{"compound": "InGaZnO4", "space_group": "P2/m", "system": "Zn vacancy, an ordered alloy", "method": "HSE06 hybrid DFT", "remark": "the host may rearrange around v_Zn(+1); a lower state of v_Zn(+1) may be missing; shallow levels aren't counted", "highest stable charge state [e]": 1}
{"compound": "Ba2TiS4", "space_group": "Pnma", "system": "interstitial Ti", "method": "r2SCAN+rVV10 with HSE06 band edges", "remark": "From another starting structure this defect rearranged the whole cell, so a lower form exists, its energies are upper limits, and its levels may be wrong", "(+/−) thermodynamic transition level above the valence band edge [eV]": 2.52, "(+/−) thermodynamic transition level below the conduction band edge [eV]": 0.44}
{"compound": "BaRh2B2", "space_group": "No. 139", "system": "(1 0 1) surface plane, terminated by B over Rh", "method": "r2SCAN meta-GGA", "mean tensile surface stress (τ_11 + τ_22)/2 [N/m]": 0.0}
{"compound": "Ag3VSe3S", "space_group": "R3m", "system": "(02-21) surface, ending in V over S, from the bulk band edges", "method": "r2SCAN+rVV10", "EA [eV]": 4.2}
{"compound": "Ti3Pt5", "space_group": "No. 72", "system": "(0 1 0) surface plane, terminated by half a plane of Pt over half a plane of Pt and Ti", "method": "r2SCAN meta-GGA", "γ_surf [J m-2]": 2.2}
{"compound": "strontium orthoplumbate (Sr2PbO4)", "space_group": "No. 55", "system": "(1 0 1) surface plane, terminated by O over O, from the bulk band edges", "method": "HSE06 hybrid DFT", "EA [eV]": 2.7}
{"compound": "Al2SbAs", "space_group": "P-4m2", "system": "As on Sb's site, in the growth that favours it most", "method": "r2SCAN+rVV10 with HSE06 band edges", "remark": "Its formation energy is below zero at every Fermi level, so either the crystal takes up this defect in bulk, or a competing phase that would limit it isn't listed", "formation energy E_f of the defect with charge 0 for a Fermi level at the top of the valence band [eV]": -0.12}
{"compound": "DyCd3", "space_group": "No. 63", "system": "(0 1 0) surface plane, terminated by Cd over Dy", "method": "r2SCAN meta-GGA", "mean tensile surface stress (τ_11 + τ_22)/2 [N/m]": 0.5}
{"compound": "Y3Co2Ge4", "space_group": "No. 12", "system": "(0 1 0) surface plane, terminated by Y3Co2Ge4 over Y3Co2Ge4", "method": "r2SCAN meta-GGA", "mean tensile surface stress (τ_11 + τ_22)/2 [N/m]": 1.4}
{"compound": "parawollastonite (monocalcium silicate)", "space_group": "No. 14", "system": "interstitial oxygen (O_i), in the growth that favours it most", "method": "r2SCAN with HSE06 band edges", "formation energy E_f of the defect with charge +2 for a Fermi level at the top of the valence band [eV]": 0.71, "formation energy E_f of the defect with charge +1 for a Fermi level at the top of the valence band [eV]": 1.12, "formation energy E_f of the defect with charge 0 for a Fermi level at the top of the valence band [eV]": 2.35, "formation energy E_f of the defect with charge -1 for a Fermi level at the top of the valence band [eV]": 5.47, "formation energy E_f of the defect with charge -2 for a Fermi level at the top of the valence band [eV]": 9.06}
{"compound": "CdAl4As4Se", "space_group": "R3m", "system": "F on Se's site, in the growth that favours it most", "method": "r2SCAN with HSE06 band edges", "remark": "further charges may be stable", "formation energy E_f of the defect with charge +1 for a Fermi level at the top of the valence band [eV]": 0.23, "formation energy E_f of the defect with charge 0 for a Fermi level at the top of the valence band [eV]": 1.42, "formation energy E_f of the defect with charge -1 for a Fermi level at the top of the valence band [eV]": 2.40}
{"compound": "CaP4O11", "space_group": "Cmce", "system": "interstitial Ca", "method": "HSE06 hybrid DFT", "remark": "further charges may be stable", "(2+/0) thermodynamic transition level above the valence band edge [eV]": 4.12, "(2+/0) thermodynamic transition level below the conduction band edge [eV]": 3.28}